DFT results

r²SCAN run on orthorhombic intermetallic Ru5Pt (space group Pmmn), -0.75% (001) biaxial strain finished: maximum first-shell bond length around ruthenium = 2.738 Å, strain perpendicular to the (001) plane = 0.530 %
GGA-PBEsol run on monoclinic RuVO4 (ruthenium vanadium oxide) (space group P21/c), +2% (001) biaxial strain finished: maximum first-shell bond length around ruthenium = 2.012 Å, strain perpendicular to the (001) plane = -1.749 %
GGA-PBE run on marcasite-type RuAs2 (space group Pnnm), +3% (001) biaxial strain finished: maximum first-shell bond length around ruthenium = 2.539 Å, strain perpendicular to the (001) plane = -1.405 %
GGA-PBEsol run on orthorhombic intermetallic RuCo2PtAl4 (space group Cmmm), -1% (001) biaxial strain finished: maximum first-shell bond length around ruthenium = 2.542 Å, strain perpendicular to the (001) plane = 1.077 %
r²SCAN run on monoclinic Ru3IrO8 (ruthenium iridium oxide) (space group C2/m), -0.75% (001) biaxial strain finished: maximum first-shell bond length around ruthenium = 1.989 Å, strain perpendicular to the (001) plane = 1.107 %
GGA-PBEsol run on monoclinic RuPt2NiGe4 (ruthenium platinum nickel germanide) (space group Pm), -3% strain applied along the [010] axis finished: maximum first-shell bond length around ruthenium = 2.989 Å, average transverse strain = 1.254 %
GGA-PBEsol run on orthorhombic ordered Ba0.5Sr0.5RuO3 (space group Amm2), -0.5% strain applied along the [001] axis finished: maximum first-shell bond length around ruthenium = 2.043 Å, average transverse strain = 0.132 %
GGA-PBE run on RuNiGe2 (space group P21), at 12 GPa finished: maximum first-shell bond length around ruthenium = 2.978 Å, volume strain ε_V = -6.159 %
r²SCAN run on orthorhombic intermetallic Mo2RuCuAl8 (space group Pmm2), +2% (001) biaxial strain finished: maximum first-shell bond length around ruthenium = 2.837 Å, strain perpendicular to the (001) plane = -0.846 %
GGA-PBE run on RuCuAl2 (space group Cmme) finished: maximum first-shell bond length around ruthenium = 3.192 Å
GGA-PBE run on TiRuIr2O8 (space group Pmmm), -1% biaxial strain in the (001) plane finished: maximum first-shell bond length around ruthenium = 1.993 Å, strain perpendicular to the (001) plane = 0.531 %
r²SCAN run on RuV2WO10 (space group Pmn21) finished: maximum first-shell bond length around ruthenium = 1.834 Å
GGA-PBE run on RuCo3Si8 (space group C2/m), at 10 GPa finished: maximum first-shell bond length around ruthenium = 2.428 Å, volume strain ε_V = -4.922 %
GGA-PBEsol run on orthorhombic ordered RuGe0.5Si0.5 (space group Pmn21) finished: maximum first-shell bond length around ruthenium = 2.521 Å
rVV10 run on Ru2Cl3Br3 (space group Amm2), +1.6% biaxial strain in the (001) plane finished: maximum first-shell bond length around ruthenium = 2.526 Å, strain perpendicular to the (001) plane = -1.075 %
LDA run on monoclinic intermetallic RuCoAl2 (space group P21), -1.5% (100) biaxial strain finished: maximum first-shell bond length around ruthenium = 2.893 Å, strain perpendicular to the (100) plane = 1.350 %